At the scalar-relativistic r2SCAN level, an isolated pair of neutral C and Br atoms (lowest electronic state found, classical scattering by the repulsive part of the potential, Br striking C at rest, by laboratory energy) (remark: not checked against measurements) shows an elastic stopping cross section at 765 eV of 429 eV Å², an elastic stopping cross section at 2296 eV of 713 eV Å², an elastic stopping cross section at 7653 eV of 1060 eV Å² and an elastic stopping cross section at 22958 eV of 1350 eV Å².

According to B2GP-PLYP-D3(BJ)//ωB97X-D3(BJ), gaseous Ta(NH2)3 (name: triamidotantalum) (remark: not checked against measurements) has an ionization energy without geometry relaxation of 5.82 eV and an ionization energy (adiabatic) of 5.58 eV.

According to rev-vdW-DF2//r2SCAN+rVV10, SF4 adsorbed on silicon (100)-(2×1) with one OH and one H on every dimer, the OH groups lined up on the same side of the row (adsorbed as the whole molecule, 0.85 per square nanometre) (remark: not checked against measurements; at best metastable, as a reacted form is lower in r2SCAN+rVV10) has an adsorption energy, negative when adsorption is favourable of -0.48 eV.

At the DD-r2SCAN level, interstitial Ru in monoclinic HfO2 (space group P21/c) (net spin 0 μB at charge 0 and 1 μB at charge -1, in a metastable form at charge -1) (remark: one charge is never the lowest (negative U)) shows a (0/1-) level relative to the valence band maximum of 6.01 eV and a (0/1-) level's depth below the conduction band minimum of 0.57 eV.

According to PBEsol on r2SCAN geometries, Rh substituted at the Ti position in non-crystalline Ti42Si8N50 (arithmetic mean over sites) (remark: not checked against measurements; a learned potential made the glass; some hops don't start from their lowest state; some hops differ from the host atom's; sites were chosen for an easy hop of the host's atom) has an impurity–vacancy binding energy with a neighboring V_Ti (positive values mean attraction) of -0.16 eV.

According to DFT (r2SCAN), an excess Ti atom in non-crystalline Ta4N5 (inserted into the largest voids, then relaxed, average over sites) (remark: not checked against measurements; a learned potential made the glass) has a solution energy with bulk titanium as the reference state of -1.72 eV.

At the hybrid DFT (HSE06) level, a threefold-coordinated Si with two C and one N neighbours and an unpaired dangling bond, near the nitrided SiO2/4H-SiC(11-20) interface (0.6 Å into the 4H-SiC from interface 2, total charge +1, reaction: Si-H + H on an anion → bare Si + H2) (remark: one path at one site in one model; this method missed its lab check) shows an energy of the transition state relative to the neutral dangling bond alone, H2 in the gas and a hole at the valence edge of 4H-SiC of -1.22 eV and an energy of the final state relative to the neutral dangling bond alone, H2 in the gas and a hole at the valence edge of 4H-SiC of -1.58 eV.

According to DFT (r2SCAN), a pair of substitutional Cl and S atoms on the Cu sublattice of Cu (space group Fm-3m) (108-site supercell, pair separation 4.62 Å, lattice-site separation 4.37 Å, 2 common host neighbors) has a d_min(S-Cu) of 2.52 Å and an off-center displacement of S of 0.07 Å.

At the r2SCAN+rVV10 level, the reaction O-H* + SnI4 → O-SnI3* + HI (first ligand exchange) on hydroxylated wurtzite ZnO(0001) surface with a bridging OH density of 5.6 nm⁻² (A = 1.08 nm² per surface cell) (remark: not checked against measurements; the polar slab has an unscreened field) shows a ΔE_ads before reaction (negative if bound) of -3.07 eV, a reaction energy from separated reactants to separated products of -1.08 eV, a ΔE_rxn from the separated reactants to the adsorbed products, prior to desorption of -1.19 eV and an energy cost of desorbing the gaseous product from the surface of 0.11 eV.

According to optB88-vdW//rev-vdW-DF2, the decomposition of the HI adsorbate to H and I adatoms on silicon-terminated tetragonal MoSi2(112) (remark: the same calculation in rev-vdW-DF2 missed its lab check) has a reaction barrier measured from the adsorbed reactant of 0.07 eV and a transition-state level on the energy profile, with the gas-phase reactant as zero of -0.30 eV.

According to optB88-vdW//r2SCAN+rVV10, an inhibitor layer of (dimethylamino)trimethylsilane (bound by SiMe3(NMe2) → SiC5H14N* + ½ H2) on bare NiSi(010) surface, indexed in Pnma with b as the shortest axis (A = 1.13 nm² per cell) (remark: r2SCAN+rVV10 missed its lab check on layers' densities and losses; another form might fill its gaps; the full layer is bonded otherwise than a lone molecule; the slab has a lower form) has an incremental reaction energy per molecule from 0 to 0.9 molecules per nm² of -1.51 eV and an incremental reaction energy per molecule from 0.9 to 1.8 molecules per nm² of -0.36 eV.

According to HSE06 on r2SCAN geometries, an O atom (bonded to 3 Zn; 3.56 Å from the defect) at interstitial H (charge -1; as H on metal; nearest metals Zn at 1.7 Å, Zn at 1.7 Å, Zn at 2.9 Å, Ga at 3.0 Å and Zn at 3.3 Å) in amorphous In-Ga-Zn-O (In:Ga:Zn = 1:3:6) (remark: such values missed their lab check; a learned potential made the glass; usually not the lowest form at this charge; includes a lasting rearrangement of the glass; the sign means little, as η is near 1) has an oxygen-17 quadrupolar coupling C_Q of 4.30 MHz.

According to transition-state theory with Eckart tunneling on ωB97M-V//ωB97X-D3(BJ), the gas-phase reaction RuO4 + Si(OH)(NH2)3 → RuO3(OSi(NH2)3)(OH) (second reactant: a molecular model of a silanol on nitride; surface modeled: silicon nitride) (remark: not checked against measurements) has a log10 rate constant (cm3 molecule-1 s-1, 100 °C, high-P limit) of -31.3, a log10 rate constant (cm3 molecule-1 s-1, 200 °C, high-P limit) of -27.9, a log10 rate constant (cm3 molecule-1 s-1, 300 °C, high-P limit) of -25.7 and a log10 rate constant (cm3 molecule-1 s-1, 400 °C, high-P limit) of -24.1.

At the LAK ΔSCF on r2SCAN geometries level, an O atom (neighbours Ga at 1.86 Å (which has 3 O), Ga at 1.94 Å (5 O), In at 2.07 Å (7 O); 3.32 Å from the defect) at an O vacancy (charge 0; the missing O was bonded to 1 In and 2 Ga; nearest metals Ga at 1.6 Å, In at 1.6 Å, Ga at 2.7 Å, Ga at 3.0 Å and In at 3.2 Å) in amorphous In-Ga oxide (In:Ga = 1:1) (remark: not checked against measurements; a learned potential made the glass) shows a ΔE_B(O 1s) with respect to the pristine-film O average of -0.93 eV.

According to ωB97M-V//ωB97X-D3(BJ), the gas-phase dissociative ionization e⁻ + CHF2CF2 → CHF2CF⁺ + F + 2 e⁻ (parent molecule: 1,1,2,2-tetrafluoroethyl radical) (remark: not checked against measurements) has a thermochemical threshold E_th(0 K) of 14.72 eV.

According to PBE0-D3(BJ), the gas-phase reaction Sb(NHMe)3 → SbH(NHMe)2 + HN=CH2 (remark: not checked against measurements) has an enthalpy of reaction at 298 K of 128.6 kJ/mol and a reaction entropy at 298 K and 1 bar of 158 J/(mol K).

At the hybrid DFT (HSE06) level, an Al–H defect pair (Al_Zr–H_i) in ordered Hf0.5Zr0.5O2 (space group Pc) (atomically ordered alloy, global-minimum geometry for each charge state q) (remark: not checked against measurements) shows a relaxation volume ΔV_rel of the -2 charge state, Fermi energy at the valence band edge of 1.5 Å3, a ΔV_rel (q = -2, E_F = E_C) of -2.0 Å3, a rate of change of the formation energy with equibiaxial tensile strain in (001), charge -2, Fermi level at the top of the valence band of 36 meV/% and a strain derivative of the defect formation energy under uniaxial tension along [100], charge state -2, Fermi level at the VBM of 7 meV/%.

According to r2SCAN+rVV10, aluminum–gadolinium co-doped tetragonal Hf0.5Zr0.5O2 (P42/nmc), on 6.25% and 6.25% of cation sites respectively, with 3.12% of O sites vacant as compensation (0 GPa, Hf14Zr14Al2Gd2O62 quasirandom supercell, single configuration) (remark: this method missed its lab check; the tetragonal cell is distorted, and is tetragonal only on average) has a one third of the trace of the static dielectric tensor at fixed strain of 26.9, a smallest principal static relative permittivity, strain-clamped of 23.8, an intermediate principal static dielectric constant at constant strain of 26.4 and a maximum principal static dielectric constant, strain-clamped of 30.6.

At the r2SCAN on r2SCAN+rVV10 geometries level, a surface Ta atom (bonded to 5 N, and to F of the adsorbate; 0.5 Å below the adsorbate-free surface's top heavy atom; one of 2 alike) beside reacted XeF2 (split into Xe (on Ta) and 2 × F (on Ta)) on clean (100) facet of the cubic polymorph of TaN (distorted structure) (adsorbed at an areal density of 0.65/nm²) (remark: the thin slab distorts; the surface is metastable, as it has a lower form; other products may be lower) shows a Bader effective charge of tantalum in the ground state of 2.17 e, a Bader charge of Ta with the core hole (hole charge included) of 1.68 e and a difference between the highest and lowest initial-state Ta 4f7/2 shifts of like atoms of 0.13 eV.

At the r2SCAN-D4//ωB97X-D3(BJ) level, gaseous Co(SiH3)(CO)⁺ (doublet, cation of: carbonyl(silyl)cobalt) shows a ΔE_elec (quartet − doublet) of 0.48 eV.

According to r2SCAN-D4//ωB97X-D3(BJ), the product complex of the gas-phase abstraction Cu(acac)2 + OH → Cu(CH3C(O)CHC(CH2)O)(acac) + H2O (triplet; acac: acetylacetonate) (remark: not checked against measurements) has a ΔH_298 with respect to the isolated reactants of -135.5 kJ/mol.

At the rev-vdW-DF2 level, the dissociation of adsorbed NH into adsorbed H and N on the Ni-terminated δ-Ni2Si(100) surface (lattice parameters b < a < c) (remark: this method missed its lab check) shows a reaction barrier measured from the adsorbed reactant of 1.45 eV.

At the DFT (r2SCAN) level, an O atom (bonded to 4 In at 2.12 to 2.52 Å) in amorphous-phase In2O3 (defect-free quenched configuration #4) (remark: such values missed their lab check; a learned potential made the glass) shows an oxygen-17 quadrupolar coupling C_Q of -3.59 MHz and an electric field gradient asymmetry parameter of 0.60.

According to r2SCAN-D4/SMD//B3LYP-D4, the two-HF pathway for Hf–O cleavage in the Hf(OH)3-OHf(OH)3 model of HfO2 in aqueous solution (3 additional explicit water molecules, 1 M pre-associated etchant, alternative to the lowest pathway found, incoming group binds to the metal first) (remark: this method missed its lab check; the metal has fewer neighbors than in many solids, so may react far more easily than its film; the metal may hold too few waters; ωB97M-V's barriers on metals are below measured ones; forms with a further bridge, which can be much lower, were left out) has a Gibbs energy of activation at 25 °C taken as the largest increase from the reactants or any preceding minimum of 61.6 kJ/mol.